First-principles data

| Crystal | Space group | System | Theory | Remark | Result |
|---|---|---|---|---|---|
| fcc Cu(111) / ~10 Å melt-quenched Ti2ON / fcc Cu(111) junction | - | mean of 3 small samples, listed from the bottom up, close-packed rows parallel, the two leads aligned | r²SCAN | this method missed its lab check; a learned potential made the glass | lowest unrelaxed work of separation among the cuts 2.43 J/m²; relaxed work of separation at the weakest rigid cut 1.53 J/m² |
| Si2N2O (disilicon dinitride oxide) | Cmc21, No. 36 | N_{O}–V_{O} center, q = +1 | r²SCAN | such values missed their lab check; the frozen core may make Si's shifts 10 to 20% too large | initial-state contribution to the Si 2p XPS binding-energy shift from the pristine crystal, averaged over 2 atoms 2.0 Å from the defect centre -0.45 eV; initial-state contribution to the Si 2p XPS binding-energy shift from the pristine crystal, averaged over 2 atoms 2.7 Å from the defect centre 1.17 eV |
| amorphous HfO2 with 6.7×10¹⁴ OH/cm² | - | tricarbonyl(trimethylenemethane)ruthenium adsorbed on a full inhibitor layer of trimethoxy(propyl)silane (bound by Si(nPr)(OMe)3 + H* → SiC5H13O2* + CH4O; 2.5 per nm²), supercell area of 1.19 nm² | transition-state theory on optB88-vdW//r2SCAN+rVV10 | not checked against measurements; one patch of a glass that a learned potential made; with estimated vibrations | common logarithm of k_des in s⁻¹ for the molecularly adsorbed species leaving intact at 150 °C 10.9; common logarithm of k_des in s⁻¹ for the molecularly adsorbed species leaving intact at 250 °C 12.2; common logarithm of k_des in s⁻¹ for the molecularly adsorbed species leaving intact at 350 °C 13.0 |
| the gas-phase dissociative electron attachment e⁻ + HfH2Cl → HfHCl + H⁻ | - | - | CCSD(T)//ωB97X-D3(BJ) | not checked against measurements | 0 K thermochemical limit for the reaction 2.37 eV |
| cyclo[CH2CH2CH2CH2CHCH]/Mo3Si(110) adsorption system (Si-terminated surface) | - | - | r2SCAN+rVV10//rev-vdW-DF2 | the same calculation in rev-vdW-DF2 missed its lab check | Ead (negative = bound) -0.69 eV; formation energy (reference species: CH4(g), H2(g)) 5.23 eV |
| dissociative electron attachment to gas-phase GaHCl2 yielding GaCl2⁻ + H | - | - | B2GP-PLYP-D3(BJ)//ωB97X-D3(BJ) | not checked against measurements | 0 K thermochemical limit for the reaction 0.18 eV |
| Cl_O defect in a-In-Zn-O (In/Zn = 5/1) | - | in place of an O atom that had three In nearest neighbors at 2.10, 2.11 and 2.15 Å | r²SCAN | a learned potential made the glass; not checked against measurements; one site in one model; may include the glass's own relaxation; in a larger cell the conduction band may take its electrons; includes a lasting rearrangement of the glass | (-1/+1) transition level below the conduction band -1.77 eV |
| surface reaction cyclo[CCH(O)CHCHCHCH](ads) → cyclo[CCH(O)CCHCHCH](ads) + H(ads) on Mo(111) | - | - | harmonic transition-state theory on optB88-vdW//rev-vdW-DF2 | the same calculation in rev-vdW-DF2 missed its lab check on barriers | log10 k_fwd (s⁻¹) at 200 °C 5.4; log10 k_fwd (s⁻¹) at 300 °C 6.9; log10 k_fwd (s⁻¹) at 400 °C 7.8; log10(k_rev/s⁻¹) at 300 °C, per site at unit coverages 4.2 |
| gaseous (bis(trimethylsilyl)amido)diethylindium (InEt2(hmds)) | - | Si atom (bonded to N and 3 C; one of 2 alike), molecule in isolation | r2SCAN+rVV10 | - | Si-N bond distance 1.71 Å; smallest bond length d(Si–C) 1.88 Å; d_max(Si–C) 1.89 Å |
| carbon at the Σ5 (210)[001] symmetric tilt grain boundary in fcc iridium | - | one segregated atom for every 0.83 nm² of boundary | GGA-PBEsol | only its sign in r2SCAN was checked against measurements; the fracture surfaces are metastable | change in ideal work of separation per segregant atom, Rice-Wang thermodynamic model, segregant at its most favourable site on either fracture surface (negative if embrittling) -1.13 eV |
| amorphous InGaZnO4 with one O atom replaced by F | - | O site with Ga–O = 1.92 Å and Zn–O = 1.94, 1.99, 2.06 Å before defect formation, EF = E_CBM, chemical potentials from ½F2 and ½O2 | HISS | a learned potential made the glass; not checked against measurements; one site in one model | defect formation energy, q = +1 -0.01 eV; defect formation energy, q = -1 1.04 eV |
| a-SiBCN (8 at.% H, Si28B24N54C8H10 supercell) | - | reaction Si-N + H2O → Si-OH + H-N of one molecule with one Si-N bond, single bond of length 1.86 Å chosen for a low saddle-point energy, nearest neighbours 3 N and 1 C for the attacked Si and 3 Si for the leaving N, angles to the bond at the latter 107° and 119° | r2SCAN on r2SCAN+rVV10 geometries | barely checked against measurements; the glass is a bond-switching model; this glass's gap and easiest reactions may be those of defects; probably about 0.2 eV too low, to judge by coupled cluster on molecules | reaction barrier measured from the free molecule and the empty glass -0.44 eV; activation energy relative to the molecule's lowest-energy state next to the bond 0.22 eV |
| gaseous Ga(vinyl)⁻ | - | doublet, anion of: vinylgallium | ωB97X-D3(BJ) | more diffuse functions might bind the anion more; the ion is at best metastable | net Hirshfeld charge on the Ga atom -0.48 e; vinyl group Hirshfeld charge -0.52 e; Hirshfeld spin population on the Ga atom 0.79; Hirshfeld spin on the vinyl (C2H3) fragment 0.21 |
| CdI2-type rhodium ditelluride | - | - | r2SCAN + Boltzmann transport with electron-phonon scattering | this method missed its lab check on Hall coefficients for a constant mean free path; without dispersion, so weakly bound layers or chains may lie too far apart | ordinary RH at 295 K (H ∥ a, low-field limit, negative if electron-like) 0.587 ×10⁻¹⁰ m³/C; ordinary part of the weak-field Hall coefficient at 295 K for H//c (RH < 0 if electron-like) 1.02 ×10⁻¹⁰ m³/C; ordinary ⟨RH⟩ (295 K, B → 0, orientation average) 0.733 ×10⁻¹⁰ m³/C; phonon-limited μH at 295 K (from directional averages) 1.9 cm² V⁻¹ s⁻¹ |
| CuAl2 | I4/mcm | free-standing 0.8 nm diameter [110] nanowire, 30 atoms per repeat, as Al20Cu10 | r²SCAN | - | electronic density of states at the Fermi energy, N(EF) 0.403 states/(eV atom) |
| reaction cyclo[C(CHCH3)CHCHCHCH]* → cyclo[C(CH)CHCHCHCH]* + CH3* on Ni-terminated δ-Ni2Si(100) (axes b < a < c) | - | - | harmonic transition-state theory on RPBE//rev-vdW-DF2 | - | log10 k_fwd (s⁻¹) at 200 °C -4.1; log10 k_fwd (s⁻¹) at 300 °C -1.0; log10 k_fwd (s⁻¹) at 400 °C 1.1; log10(k_rev/s⁻¹) at 300 °C, per site at unit coverages 5.4; log10 γ at 300 °C, γ = reaction probability per gas-surface collision -10.0 |
| second reaction intermediate (IM2) in the aqueous-phase Si–O scission of the SiO2 model cluster Si(OSiH3)2(OH)-OSiH3 by NH3 | - | 3 further explicit waters, etchant at 1 mol/L, associative path; at this point: adduct | B3LYP-D4/C-PCM | - | interatomic distance r(Si-O) for the bond to the departing group 1.728 Å; interatomic distance between Si and N in the new bond 1.969 Å; angle subtended at the central atom by the added group and the leaving group 175 ° |
| α-gallium(III) nitride | - | point defect W_{i}, chemical potentials referenced to the elemental phases | r2SCAN with HSE06 band edges | a lower state may be missing; not checked against measurements | formation energy for EF in the middle of the band gap 8.37 eV; ground-state defect charge for EF − EV = Eg/2 2 e |
| a 5-atom Au cluster on bare Ge(100), with buckled dimers (p(2×2)) | - | unreacted with the surface | r2SCAN+rVV10 | this method missed its lab check; may include a change of the surface itself; rests on an intact structure that is metastable against reacting with the surface | energy of the heaped or upright form less the flat-lying form 0.36 eV |
| a parallel bilayer of MoSe2 sliding from AbA BcB to AbA CaC stacking | - | at -1% biaxial strain, sites lettered from the bottom, anions in capitals | LDA | not checked against measurements | 2D elastic stiffness constant C11 of the monolayer 134.4 N/m; 2D elastic stiffness constant C12 of the monolayer 27.4 N/m |
| F⁻-promoted Si–O bond hydrolysis of the SiO2 cluster model SiF3-OSiH3 in water | - | 3 additional explicit waters, etchant concentration 1 mol/L, associative mechanism, alternative to the lowest-energy path located | ωB97M-V/C-PCM//B3LYP-D4 | this method missed its lab check; rough, as a constrained structure stands in for a saddle | Gibbs free energy barrier at 25 °C (largest rise from the reactants or any preceding minimum) 73.3 kJ mol⁻¹ |
| InAs | F-43m | Se on As's site at the intrinsic stacking fault on (111), charge +1 | HSE06 on r2SCAN geometries (VASP) | not checked against measurements; uncertain by about 0.005 eV from the potential step across the fault | dopant segregation energy at the site closest to the fault plane, taken from the side of the polar fault with the lower dopant energy, negative values meaning segregation is favored 0.001 eV; minimum segregation energy over sites near the planar fault, for the side of the polar fault on which the defect has the lower energy, negative if bound to the fault -0.009 eV |
| solid Zn(C9H16NO2)2 (C9H16NO2 has SMILES COCCCN=C(C)C=C(C)[O-]) | - | molecular crystal, space group P2/c, 2 formula units per primitive cell | rev-vdW-DF2 | - | density 1.430 g/cm³; length of the crystallographic unique axis 5.378 Å; lowest optic mode frequency at the Brillouin-zone centre 28 1/cm |
| alpha-GeTe | R3m | Gd on Ge's site | DD-RSH-CAM | - | dNN(Gd–Te) at q = +1 3.06 Å; magnitude of the Gd displacement from its lattice site for defect charge +1 0.31 Å |
| amorphous In-Ga-Zn-O (In:Ga:Zn = 3:2:1) | - | O atom (bonded to 3 In and 1 Zn; to 2 In and 1 Zn without the defect; 2.77 Å from the defect) at an O vacancy holding one H (charge +1; as H on metal; the missing O was bonded to 2 In and 2 Ga; nearest metals Ga at 2.1 Å, In at 2.2 Å, In at 2.2 Å, Ga at 2.4 Å and In at 3.5 Å) | LAK on r2SCAN geometries | such values missed their lab check; a learned potential made the glass | ¹⁷O quadrupolar coupling constant C_Q 2.93 MHz |
| (Ga, Ta) co-doped anatase TiO2 (3 Ga_Ti + 3 Ta_Ti in 8 f.u.) | - | SQS, no configurational averaging, zero-stress cell, space group: P1, axes: ideal anatase, a ≤ b, single domain, strain-clamped, 0 K | GGA-PBEsol | the same calculation in r2SCAN+rVV10 missed its lab check | directionally averaged static relative permittivity εr 26.1; total (electronic + ionic) dielectric constant along a 21.1; total (electronic + ionic) dielectric constant along b 40.5; zero-frequency relative permittivity for E ∥ c 16.6 |
| monoclinic ZrO2 | P21/c | Re on Zr's site, net spin 2 μB at charge -1 and 1 μB at charge -2, in a metastable form at charge -2 | HSE | one charge is never the lowest (negative U); the carrier changes its orbital on the way; from an extrapolated curve; such barriers missed their lab check, and real ones can be far lower | classical barrier for electron capture at charge state -1 (configuration-coordinate diagram) 0.22 eV; Eb (Marcus), electron capture, q = -1 0.23 eV |
| gas-phase dissociative electron attachment e⁻ + ZrMe(OMe) → ZrMe + OCH3⁻ | - | - | B2GP-PLYP-D3(BJ)//ωB97X-D3(BJ) | not checked against measurements; a ground state's spin is unsure; spin-contaminated | 0 K thermochemical limit for the reaction 3.59 eV |
| free pair of neutral magnesium and rubidium atoms | - | lowest-energy state found, with respect to the isolated atoms | scalar-relativistic LDA | not checked against measurements | interaction potential at an internuclear distance of 1.1 Å 65.74 eV; interaction potential at an internuclear distance of 1.2 Å 46.82 eV; interaction potential at an internuclear distance of 1.3 Å 33.32 eV; interaction potential at an internuclear distance of 1.4 Å 23.79 eV; interaction potential at an internuclear distance of 1.5 Å 17.15 eV; interaction potential at an internuclear distance of 1.6 Å 12.55 eV |
| SiHN(C(CH3)(NCH3))(CH3)* → Me-amd* + SiH* on the Cu(111) surface | - | Me-amd: N,N'-dimethylacetamidinate | RPBE//rev-vdW-DF2 | not checked against measurements | reaction energy for separately adsorbed reactants and products 0.37 eV |
| CCC(C)O/Ru(10-11) | - | - | optB88-vdW//rev-vdW-DF2 | the same calculation in rev-vdW-DF2 missed its lab check | formation energy (gas-phase references: CH4, H2O, H2) 5.27 eV |
| Ni2Ga3 | P-3m1, No. 164 | (0001) surface orientation, in-plane transport direction orthogonal to [11-20], no grain boundaries, purely diffuse surface scattering | r2SCAN + a Boltzmann size-effect model | not checked against measurements; its bulk resistivity comes from a calculation that missed its lab check | electrical resistivity at T = 295 K for a square cross-section interconnect line with 5 nm width 25.8 micro-ohm cm; electrical resistivity at T = 295 K for a square cross-section interconnect line with 10 nm width 16.0 micro-ohm cm; electrical resistivity at T = 295 K for a square cross-section interconnect line with 20 nm width 11.0 micro-ohm cm |